Simulation summary

1. I4/mmm In(101) on F-43m ScNiSb(110): r2SCAN+rVV10 (remark: this method failed a lab check: work of separation) interface separation energy 1.51 J m-2
2. ZnS(110) [F4̄3m] grown on La₃TaO₇(001) [Cmcm]: r2SCAN+rVV10 interface separation energy 1.09 J m-2, shortest interatomic distance across the interface 1.98 Å, interface dipole potential 2.03 eV